* Li3Mg [Fm-3m]: PET-OMAD-S (machine-learned potential) modulus of rigidity (Hill average) 6.86 GPa, Young's modulus (Voigt–Reuss–Hill average) 18.33 GPa, ΔH_mix from the Im-3m end members Li and Mg -31.85 meV per atom, polycrystalline Poisson's ratio ν (Hill average) 0.336